Relaxed structures from a DFT study of an ordered monolayer of the aminosilane C14H16F17NSi (O-H* + R-SiMe2(NMe2) → O-SiMe2R* + HNMe2, R = 1H,1H,2H,2H-perfluorodecyl) on hydroxylated wurtzite ZnO(0001), with 5.6 bridging OH per nm²

They can include metastable forms, forms that only their symmetry keeps from distorting, and reference structures, such as a clean host or a free molecule. Many lattices were held, and may come from another functional. Learned potentials proposed many of the starting structures, and made any amorphous part.

A slab (12 C, 17 F, 13 H, 18 O, 1 Si and 16 Zn atoms), relaxed in rev-vdW-DF2 with the first 18 atoms held:
77
Lattice="5.587 3.2257 0 0 6.4513 0 0 0 48" pbc="T T F"
H 0.863 1.576 1
H 0.863 4.802 1
O 0.86 1.577 1.964
O 3.672 3.197 1.997
O 0.86 4.803 1.964
O 3.672 6.423 1.997
Zn 1.899 3.19 2.626
Zn 4.475 4.81 2.592
Zn 1.899 6.416 2.626
Zn 4.475 8.036 2.592
O 1.752 3.179 4.559
O 4.606 4.812 4.586
O 1.752 6.405 4.559
O 4.606 8.038 4.586
Zn 3.638 3.2 5.166
Zn 3.638 6.425 5.166
Zn 0.864 1.565 5.272
Zn 0.864 4.791 5.272
O 3.573 3.194 7.164
O 3.589 6.418 7.152
O 0.886 1.582 7.259
O 0.89 4.799 7.257
Zn 4.559 8.034 7.741
Zn 4.556 4.805 7.751
Zn 1.772 3.19 8.031
Zn 1.785 6.416 8.003
O 4.538 4.805 9.702
O 4.549 8.039 9.688
O 1.805 6.428 10.019
O 1.768 3.197 10.106
Zn 3.709 3.189 10.423
Zn 3.715 6.43 10.422
Zn 0.685 1.571 10.677
Zn 0.685 4.826 10.693
O 5.336 3.192 11.801
O 5.119 6.445 11.958
H 5.192 3.101 12.761
H 3.111 4.296 12.838
H 2.135 5.784 12.985
C 2.964 5.21 13.44
Si 4.534 6.262 13.492
H 3.381 2.035 13.716
H 0.716 1.388 14.003
C 4.109 7.905 14.307
H 2.626 4.9 14.442
H 5.023 8.508 14.456
C 0.253 2.203 14.586
H 1.058 2.934 14.783
H 3.665 7.749 15.305
H 4.444 4.197 15.743
F 1.33 6.358 15.809
C 5.298 4.874 15.913
H 4.949 5.679 16.584
C 0.77 0.858 16.656
F 1.805 1.68 17.056
F 4.719 9.059 17.556
F 1.528 4.558 17.652
C 0.248 6.549 17.916
C 1.264 5.543 18.566
F 5.461 4.266 18.836
F 2.425 6.211 18.839
F 5.288 7.266 19.531
F 2.412 3.105 19.663
C 0.76 4.831 19.875
C 1.863 3.954 20.582
F 0.335 5.766 20.773
F 2.835 4.793 21.045
F 0.306 2.315 21.391
F 2.785 7.667 21.5
C 1.345 3.1 21.796
C 2.434 2.158 22.422
F 3.54 2.885 22.753
F 0.9 3.956 22.765
F 0.86 0.676 23.489
C 1.981 1.395 23.712
F 2.975 6.999 24.07
F 1.759 2.252 24.731

A slab (12 C, 17 F, 13 H, 18 O, 1 Si and 16 Zn atoms), relaxed in rev-vdW-DF2 with the first 18 atoms held:
77
Lattice="5.587 0 0 0 6.4513 0 0 0 48" pbc="T T F"
H 0.863 1.576 1
H 0.863 4.802 1
O 0.86 1.577 1.964
O 3.672 3.197 1.997
O 0.86 4.803 1.964
O 3.672 6.423 1.997
Zn 4.475 1.585 2.592
Zn 1.899 3.19 2.626
Zn 4.475 4.81 2.592
Zn 1.899 6.416 2.626
O 4.606 1.587 4.586
O 1.752 3.179 4.559
O 4.606 4.812 4.586
O 1.752 6.405 4.559
Zn 3.638 3.2 5.166
Zn 3.638 6.425 5.166
Zn 0.864 1.565 5.272
Zn 0.864 4.791 5.272
O 3.608 3.186 7.151
O 3.576 6.42 7.167
O 0.891 1.57 7.262
O 0.895 4.812 7.251
Zn 4.566 4.81 7.739
Zn 4.564 1.569 7.764
Zn 1.796 3.195 7.981
Zn 1.778 6.413 8.04
O 4.562 1.557 9.721
O 4.566 4.815 9.682
O 1.841 3.219 9.989
O 1.761 6.426 10.112
Zn 3.747 3.2 10.387
Zn 3.711 6.397 10.457
Zn 0.733 1.638 10.643
Zn 0.69 4.807 10.714
O 5.423 3.2 11.791
O 5.021 6.299 12.029
H 2.065 0.942 12.713
H 3.298 2.246 12.657
H 5.339 3.267 12.76
C 2.925 1.39 13.243
Si 4.278 0.101 13.482
H 2.7 4.604 13.494
H 0.467 1.572 14.1
H 2.545 1.79 14.195
C 3.468 5.004 14.179
H 4.202 4.207 14.38
C 5.527 0.818 14.704
H 0.697 0.058 14.967
H 2.968 5.226 15.138
F 0.808 3.386 15.552
H 4.084 2.087 15.786
C 4.996 1.497 15.974
C 0.452 2.453 16.523
H 4.75 0.766 16.761
F 1.613 1.77 16.847
F 4.549 4.086 17.37
F 1.581 5.02 17.521
C 5.577 3.265 17.773
C 1.083 4.156 18.46
F 5.083 2.376 18.687
F 2.091 3.344 18.896
F 5.222 5.89 19.263
F 2.317 0.183 19.501
C 0.583 4.999 19.688
C 1.712 5.82 20.415
F 0.018 4.143 20.584
F 2.641 4.954 20.916
F 0.564 1.358 21.061
C 1.188 0.27 21.595
F 3.369 1.239 21.805
F 0.288 6.022 22.346
C 2.324 0.771 22.551
F 1.69 3.073 22.857
F 2.753 6.179 23.317
C 1.893 1.918 23.524
F 0.759 1.587 24.183
F 2.881 2.113 24.426

A slab (12 C, 17 F, 13 H, 18 O, 1 Si and 16 Zn atoms), relaxed in rev-vdW-DF2 with the first 18 atoms held:
77
Lattice="5.587 3.2257 0 0 6.4513 0 0 0 48" pbc="T T F"
H 0.863 1.576 1
H 0.863 4.802 1
O 0.86 1.577 1.964
O 3.672 3.197 1.997
O 0.86 4.803 1.964
O 3.672 6.423 1.997
Zn 1.899 3.19 2.626
Zn 4.475 4.81 2.592
Zn 1.899 6.416 2.626
Zn 4.475 8.036 2.592
O 1.752 3.179 4.559
O 4.606 4.812 4.586
O 1.752 6.405 4.559
O 4.606 8.038 4.586
Zn 3.638 3.2 5.166
Zn 3.638 6.425 5.166
Zn 0.864 1.565 5.272
Zn 0.864 4.791 5.272
O 3.587 3.2 7.152
O 3.575 6.426 7.162
O 0.886 1.574 7.258
O 0.886 4.806 7.261
Zn 4.557 4.814 7.747
Zn 4.555 8.038 7.749
Zn 1.785 3.187 8.006
Zn 1.774 6.418 8.026
O 4.539 4.838 9.691
O 4.537 8.056 9.7
O 1.805 3.192 10.027
O 1.769 6.426 10.096
Zn 3.719 3.225 10.429
Zn 3.702 6.444 10.432
Zn 0.671 1.6 10.706
Zn 0.695 4.797 10.652
O 5.312 6.467 11.797
O 5.159 3.29 11.949
H 5.196 6.433 12.764
H 2.335 2.786 12.902
H 3.059 7.623 13.12
C 3.029 2.195 13.531
Si 4.726 3.029 13.521
H 3.843 5.318 13.899
H 0.775 4.369 13.973
C 0.49 5.322 14.445
H 2.587 2.134 14.538
C 4.524 4.661 14.472
H 5.514 5.155 14.509
H 1.391 5.961 14.461
H 0.215 5.109 15.49
F 3.434 6.825 15.847
H 2.939 4.12 15.875
C 3.972 4.5 15.897
H 4.571 3.795 16.499
C 3.972 5.823 16.642
F 5.268 6.212 16.932
F 1.964 1.408 17.752
F 1.951 5.223 17.757
C 3.167 5.822 17.979
C 2.872 7.249 18.575
F 4.027 7.984 18.576
F 3.862 5.056 18.874
F 1.422 3.026 19.741
F 1.08 6.605 20
C 2.284 7.253 20.028
C 2.063 2.231 20.645
F 3.141 6.582 20.847
F 3.286 2.773 20.924
F 5.484 5.263 21.63
C 1.208 2.214 21.966
F 1.3 4.61 21.965
F 1.599 1.171 22.755
C 1.343 3.534 22.803
F 4.626 7.251 23.292
F 2.541 3.523 23.452
C 0.222 3.738 23.875
F 0.083 2.629 24.637
F 0.568 4.775 24.672

A slab (24 C, 34 F, 28 H, 45 O, 2 Si and 40 Zn atoms), relaxed in rev-vdW-DF2 with the first 45 atoms held:
173
Lattice="-5.587 12.9026 0 -5.587 -3.2257 0 0 0 48" pbc="T T F"
H -4.724 -1.65 1
H -4.724 1.576 1
H -4.724 4.802 1
H -10.311 8.027 1
H -4.724 8.027 1
O -4.727 -1.648 1.964
O -1.915 -0.029 1.997
O -4.727 1.577 1.964
O -7.502 3.197 1.997
O -1.915 3.197 1.997
O -4.727 4.803 1.964
O -7.502 6.423 1.997
O -10.314 8.029 1.964
O -4.727 8.029 1.964
O -7.502 9.649 1.997
Zn -3.688 -0.035 2.626
Zn -6.699 1.585 2.592
Zn -1.112 1.585 2.592
Zn -3.688 3.19 2.626
Zn -6.699 4.81 2.592
Zn -9.275 6.416 2.626
Zn -3.688 6.416 2.626
Zn -6.699 8.036 2.592
Zn -9.275 9.642 2.626
Zn -6.699 11.262 2.592
O -3.836 -0.047 4.559
O -6.568 1.587 4.586
O -0.981 1.587 4.586
O -3.836 3.179 4.559
O -6.568 4.812 4.586
O -9.422 6.405 4.559
O -3.836 6.405 4.559
O -6.568 8.038 4.586
O -9.422 9.63 4.559
O -6.568 11.264 4.586
Zn -1.949 -0.026 5.166
Zn -7.536 3.2 5.166
Zn -1.949 3.2 5.166
Zn -7.536 6.425 5.166
Zn -7.536 9.651 5.166
Zn -4.723 -1.661 5.272
Zn -4.723 1.565 5.272
Zn -4.723 4.791 5.272
Zn -10.31 8.016 5.272
Zn -4.723 8.016 5.272
O -7.571 3.192 7.148
O -2.002 -0.035 7.154
O -2.016 3.177 7.163
O -7.588 6.415 7.155
O -4.703 8.04 7.246
O -7.603 9.654 7.157
O -4.706 -1.644 7.27
O -4.699 1.577 7.261
O -4.692 4.799 7.259
O -10.294 8.033 7.262
Zn -6.62 1.565 7.74
Zn -6.609 4.807 7.75
Zn -6.622 8.04 7.733
Zn -1.036 1.571 7.77
Zn -6.623 11.259 7.769
Zn -3.796 -0.03 8.022
Zn -3.816 3.185 8.032
Zn -9.393 6.422 8.01
Zn -3.794 6.43 7.975
Zn -9.399 9.642 8.026
O -6.649 1.536 9.679
O -1.065 1.552 9.726
O -6.609 4.798 9.703
O -6.642 8.047 9.671
O -6.653 11.258 9.716
O -9.367 6.431 10.043
O -3.761 6.454 9.983
O -3.78 -0.011 10.056
O -3.84 3.201 10.113
O -9.41 9.645 10.088
Zn -7.443 3.176 10.413
Zn -7.448 6.426 10.409
Zn -1.87 -0.051 10.516
Zn -1.904 3.172 10.45
Zn -7.479 9.636 10.453
Zn -4.889 -1.623 10.632
Zn -4.858 4.872 10.618
Zn -4.943 1.568 10.713
Zn -4.893 8.049 10.658
Zn -4.923 11.239 10.705
O -5.893 -0.086 11.812
O -5.817 6.439 11.754
O -5.898 9.61 11.811
O -0.385 -0.141 12.004
O -6.104 3.016 11.964
H -5.921 6.476 12.722
H -5.97 -0.052 12.783
H -5.994 9.628 12.781
H -3.485 6.188 12.973
H -2.943 4.495 13.153
H -3.999 -1.29 13.349
H -7.226 5.218 13.444
H -8.77 10.027 13.36
Si -6.644 2.897 13.518
Si -0.053 0.025 13.611
C -2.839 5.515 13.566
C -3.996 -2.287 13.823
H -1.745 1.832 13.837
H -5.583 5.009 14.092
H -4.482 1.861 14.188
C -6.628 4.664 14.191
H -4.662 10.672 14.16
H -2.325 0.323 14.549
C -1.443 0.988 14.484
H -6.433 10.718 14.474
C -5.493 11.293 14.535
H -5.83 0.75 14.555
C -5.519 1.808 14.557
H -3.233 5.493 14.596
F -7.754 7.164 14.743
H -3.732 -2.156 14.887
H -5.51 2.126 15.612
F -2.757 3.177 15.585
C -7.146 5.017 15.585
H -5.297 11.47 15.607
H -8.197 4.709 15.727
F -5.762 6.969 15.711
H -5.778 -1.056 15.836
C -7.078 6.523 15.773
C -1.073 1.512 15.883
F -7.656 9.295 16.25
H -6.55 4.548 16.387
C -2.211 2.297 16.512
H -0.827 0.691 16.578
F -3.227 1.446 16.906
F -9.022 6.789 17.102
C -7.673 7.05 17.107
F -2.71 5.309 17.171
C -7.457 8.575 17.395
F -6.22 0.565 17.504
C -1.832 3.173 17.749
F -6.168 8.763 17.807
F -9.65 9.354 17.916
F -4.137 3.808 17.983
C -2.868 4.301 18.089
F -7.101 6.353 18.135
F -7.402 11.285 18.115
C -8.421 9.149 18.489
F -1.68 2.36 18.84
F -4.212 -0.955 18.851
F -4.483 6.401 18.939
F -8.006 4.003 19.025
C -7.928 10.503 19.108
C -2.702 4.925 19.524
F -8.551 8.241 19.498
C -3.3 6.369 19.618
C -3.486 -1.595 19.814
F -6.962 1.769 19.832
F -6.951 10.231 20.019
F -4.36 8.9 20.082
F -4.204 1.389 20.153
F -1.847 0.071 20.34
F -3.325 4.121 20.433
F -4.306 -2.466 20.475
C -2.958 -0.541 20.846
C -3.566 6.869 21.079
C -3.995 0.571 21.203
F -8.015 5.739 21.18
C -3.683 8.432 21.172
F -4.726 6.307 21.528
F -5.171 0.011 21.573
F -8.129 3.239 21.887
F -2.621 -1.187 21.998
F -3.518 1.304 22.234
F -5.751 8.681 22.371
C -4.431 8.952 22.44
F -9.859 7.067 22.522
F -3.921 8.383 23.557

A slab (24 C, 34 F, 28 H, 45 O, 2 Si and 40 Zn atoms), relaxed in rev-vdW-DF2 with the first 45 atoms held:
173
Lattice="-5.587 9.677 0 -5.587 -6.4513 0 0 0 48" pbc="T T F"
H -4.724 -4.875 1
H -4.724 -1.65 1
H -4.724 1.576 1
H -4.724 4.802 1
H -4.724 8.027 1
O -4.727 -4.874 1.964
O -4.727 -1.648 1.964
O -7.502 -0.029 1.997
O -1.915 -0.028 1.997
O -4.727 1.577 1.964
O -7.502 3.197 1.997
O -1.915 3.197 1.997
O -4.727 4.803 1.964
O -7.502 6.423 1.997
O -4.727 8.029 1.964
Zn -3.689 -3.261 2.626
Zn -6.699 -1.641 2.592
Zn -9.276 -0.035 2.626
Zn -3.689 -0.035 2.626
Zn -6.699 1.585 2.592
Zn -1.112 1.585 2.592
Zn -9.276 3.19 2.626
Zn -3.689 3.19 2.626
Zn -6.699 4.81 2.592
Zn -6.699 8.036 2.592
O -3.836 -3.272 4.559
O -6.568 -1.639 4.586
O -3.836 -0.047 4.559
O -6.568 1.587 4.586
O -0.981 1.587 4.586
O -9.423 3.179 4.559
O -3.836 3.179 4.559
O -6.568 4.812 4.586
O -3.836 6.405 4.559
O -6.568 8.038 4.586
Zn -7.536 -0.026 5.166
Zn -1.949 -0.026 5.166
Zn -7.536 3.2 5.166
Zn -1.949 3.2 5.166
Zn -7.536 6.425 5.166
Zn -4.723 -4.886 5.272
Zn -4.723 -1.661 5.272
Zn -4.723 1.565 5.272
Zn -4.723 4.791 5.272
Zn -4.723 8.016 5.272
O -7.606 -0.043 7.17
O -1.997 -0.044 7.155
O -7.579 3.186 7.154
O -1.984 3.194 7.151
O -7.598 6.418 7.152
O -4.696 -4.872 7.251
O -4.712 -1.651 7.261
O -4.706 1.574 7.259
O -4.697 4.818 7.26
O -4.695 8.021 7.268
Zn -1.024 1.574 7.743
Zn -6.619 4.81 7.743
Zn -6.621 -1.642 7.78
Zn -6.625 1.565 7.752
Zn -6.614 8.018 7.757
Zn -3.809 -3.261 8.02
Zn -3.801 -0.044 7.997
Zn -9.388 3.197 7.999
Zn -3.791 3.197 7.976
Zn -3.81 6.418 8.054
O -6.653 -1.646 9.735
O -6.652 1.538 9.708
O -1.04 1.547 9.684
O -6.63 4.814 9.683
O -6.627 7.989 9.705
O -3.792 -0.038 10.036
O -9.357 3.213 10.021
O -3.763 3.205 9.991
O -3.82 -3.243 10.051
O -3.824 6.427 10.16
Zn -1.859 -0.063 10.407
Zn -7.447 3.191 10.406
Zn -1.864 3.155 10.449
Zn -7.46 -0.047 10.52
Zn -7.499 6.399 10.48
Zn -4.864 1.597 10.562
Zn -4.901 -4.879 10.706
Zn -4.91 -1.641 10.681
Zn -4.913 4.792 10.677
Zn -4.892 8.067 10.677
O -0.235 -0.096 11.809
O -5.815 3.177 11.751
O -5.927 -3.352 11.851
O -5.903 -0.104 11.958
O -6.208 6.326 12.016
H -2.922 0.182 12.667
H -5.934 3.148 12.717
H -6.112 -3.514 12.795
H -0.347 -0.142 12.777
H -3.522 1.84 12.929
C -3.536 0.81 13.333
H -7.708 4.005 13.375
Si -5.31 0.186 13.471
Si -6.471 6.202 13.634
H -2.494 -1.613 13.762
H -8.776 5.345 13.793
H -4.944 -2.232 14.023
C -7.798 4.883 14.037
H -4.406 4.866 14.014
H -7.316 1.58 14.09
H -7.493 -1.804 14.162
H -3.033 0.837 14.311
H -4.115 6.607 14.253
H -0.931 -1.066 14.432
C -6.276 1.48 14.438
H -5.788 2.468 14.391
C -4.83 5.788 14.446
C -7.216 7.762 14.371
C -5.374 -1.368 14.557
F -9.266 2.63 14.903
C -6.809 -1.664 15.018
F -6.661 -4.036 15.072
H -2 -2.092 15.396
H -4.734 -1.19 15.44
H -6.309 1.22 15.508
C -7.797 4.431 15.507
H -4.894 5.656 15.539
H -7.209 -0.829 15.615
F -3.603 3.113 15.568
H -6.904 3.828 15.738
F -4.558 -5.251 15.853
C -6.885 -2.916 15.867
C -9.028 3.614 15.853
H -7.791 5.291 16.199
C -2.675 3.309 16.562
F -5.469 8.303 16.7
F -5.914 -2.899 16.845
F -2.702 0.947 16.835
F -8.108 1.851 17.174
C -8.984 2.908 17.245
F -3.011 4.446 17.251
C -2.793 2.11 17.558
F -5.169 2.557 17.611
C -10.37 2.38 17.757
F -5.071 -0.033 17.856
F -8.499 3.798 18.165
F -5.49 -6.245 18.261
F -4.298 6.556 18.276
C -4.138 2.096 18.382
F -1.778 2.151 18.462
F -7.067 7.436 18.675
C -4.514 0.661 18.897
C -4.696 7.727 18.861
F -7.252 -0.787 19.346
F -3.381 0.02 19.302
F -3.993 2.928 19.453
F -6.291 5.085 19.485
C -6.058 7.46 19.597
F -9.356 1.652 19.787
F -6.457 1.647 19.881
F -5.391 -1.721 20.123
C -5.525 0.672 20.095
C -6.273 -0.69 20.289
C -6.078 6.096 20.378
F -6.289 8.477 20.477
F -2.759 -3.125 20.992
F -4.864 5.904 20.974
F -8.166 3.874 21.076
F -4.837 0.965 21.237
C -7.183 6.029 21.485
F -7.755 -1.945 21.652
C -6.945 -0.864 21.689
F -7.685 0.226 21.999
C -7.495 4.586 22.002
F -6.35 3.936 22.316
F -6.779 6.772 22.554
F -6.018 -1.054 22.652
F -8.261 4.677 23.112

A slab (24 C, 34 F, 28 H, 45 O, 2 Si and 40 Zn atoms), relaxed in rev-vdW-DF2 with the first 45 atoms held:
173
Lattice="5.587 0 0 0 16.1283 0 0 0 48" pbc="T T F"
H 0.863 1.576 1
H 0.863 4.802 1
H 0.863 8.027 1
H 0.863 11.253 1
H 0.863 14.479 1
O 0.86 1.577 1.964
O 3.672 3.197 1.997
O 0.86 4.803 1.964
O 3.672 6.423 1.997
O 0.86 8.029 1.964
O 3.672 9.649 1.997
O 0.86 11.254 1.964
O 3.672 12.874 1.997
O 0.86 14.48 1.964
O 3.672 16.1 1.997
Zn 4.475 1.585 2.592
Zn 1.899 3.19 2.626
Zn 4.475 4.81 2.592
Zn 1.899 6.416 2.626
Zn 4.475 8.036 2.592
Zn 1.899 9.642 2.626
Zn 4.475 11.262 2.592
Zn 1.899 12.867 2.626
Zn 4.475 14.487 2.592
Zn 1.899 16.093 2.626
O 4.606 1.587 4.586
O 1.752 3.179 4.559
O 4.606 4.812 4.586
O 1.752 6.405 4.559
O 4.606 8.038 4.586
O 1.752 9.63 4.559
O 4.606 11.264 4.586
O 1.752 12.856 4.559
O 4.606 14.489 4.586
O 1.752 16.082 4.559
Zn 3.638 3.2 5.166
Zn 3.638 6.425 5.166
Zn 3.638 9.651 5.166
Zn 3.638 12.877 5.166
Zn 3.638 16.102 5.166
Zn 0.864 1.565 5.272
Zn 0.864 4.791 5.272
Zn 0.864 8.016 5.272
Zn 0.864 11.242 5.272
Zn 0.864 14.467 5.272
O 3.594 16.111 7.146
O 3.564 3.201 7.165
O 3.629 6.424 7.154
O 3.596 9.651 7.166
O 3.583 12.877 7.154
O 0.881 1.579 7.265
O 0.89 4.795 7.264
O 0.899 8.039 7.255
O 0.895 11.25 7.259
O 0.891 14.466 7.251
Zn 4.56 14.492 7.738
Zn 4.55 1.594 7.765
Zn 4.561 4.791 7.771
Zn 4.574 8.047 7.763
Zn 4.567 11.275 7.753
Zn 1.771 3.181 8.039
Zn 1.811 6.418 7.953
Zn 1.793 9.65 8.025
Zn 1.787 12.861 8.027
Zn 1.79 16.08 7.986
O 4.513 1.638 9.71
O 4.543 4.776 9.723
O 4.586 8.071 9.726
O 4.557 11.313 9.698
O 4.546 14.529 9.674
O 1.876 6.432 9.965
O 1.815 16.077 10.002
O 1.7 3.191 10.134
O 1.812 9.645 10.075
O 1.798 12.852 10.065
Zn 3.721 -0.001 10.43
Zn 3.774 6.43 10.411
Zn 3.75 9.696 10.431
Zn 3.713 12.926 10.447
Zn 3.647 3.208 10.541
Zn 0.675 1.521 10.635
Zn 0.726 4.873 10.61
Zn 0.767 8.022 10.631
Zn 0.685 11.265 10.717
Zn 0.693 14.485 10.68
O 5.356 0.019 11.801
O 5.458 6.417 11.762
O 5.242 12.995 11.835
O 5.221 9.834 11.951
O 4.713 3.174 12.186
H 5.427 6.394 12.736
H 5.298 0.092 12.772
H 5.117 13.242 12.769
H 2.302 9.298 12.924
H 2.504 11.065 13.016
H 2.002 1.653 13.068
H 3.352 0.55 13.441
Si 4.665 9.872 13.509
C 2.801 10.109 13.484
C 2.868 1.496 13.736
Si 4.06 2.961 13.671
H 3.553 5.379 13.653
H 2.049 4.461 13.759
H 0.502 11.864 13.927
H 4.404 7.453 13.975
C 3.075 4.527 14.169
H 0.511 7.982 14.24
C 5.042 8.257 14.372
H 2.39 10.093 14.506
C 5.43 11.264 14.575
H 3.623 12.543 14.66
H 2.471 1.354 14.756
H 0.263 1.68 14.823
F 5.545 14.214 14.791
H 0.607 3.422 14.88
C 5.394 2.672 14.96
F 2.37 7.027 15.13
H 0.501 10.795 15.326
C 4.437 12.178 15.312
H 4.845 8.319 15.452
C 3.056 4.799 15.681
C 5.138 13.408 15.857
H 4.997 2.712 15.985
H 4.084 4.958 16.037
F 0.88 5.707 16.1
C 2.231 6.016 16.067
F 3.272 14.875 16.062
H 3.959 11.647 16.151
H 2.644 3.949 16.253
F 0.695 13.069 16.552
F 0.287 16.049 16.681
C 4.269 14.294 16.806
F 2.762 8.952 16.875
F 3.594 1.175 17.324
F 0.752 8.146 17.387
C 2.607 6.643 17.452
F 3.972 6.688 17.549
C 5.051 15.415 17.569
C 2.077 8.095 17.702
F 3.69 13.476 17.738
C 4.157 0.367 18.274
F 2.128 5.826 18.445
F 1.128 10.619 18.448
F 0.227 14.829 18.539
F 4.494 3.495 18.588
F 0.608 1.538 18.731
F 3.325 10.721 18.78
F 3.16 15.868 18.961
C 2.245 8.629 19.172
C 2.152 10.198 19.249
C 4.976 1.261 19.279
C 4.287 2.628 19.626
F 3.461 8.246 19.659
F 2.947 2.428 19.766
F 1.67 12.947 19.782
F 1.266 8.087 19.952
F 5.093 5.558 20.224
F 5.159 0.556 20.433
C 1.905 10.754 20.695
C 2.23 12.28 20.832
F 3.582 12.448 20.8
C 4.825 3.278 20.946
F 0.6 3.177 20.976
F 3.132 4.973 21.038
F 0.594 10.554 21.021
C 4.468 4.787 21.136
F 2.69 10.067 21.575
F 4.304 2.602 22.009
C 1.715 12.952 22.146
F 0.368 13.015 22.172
F 2.205 14.211 22.203
F 4.87 5.165 22.37
F 2.146 12.267 23.23
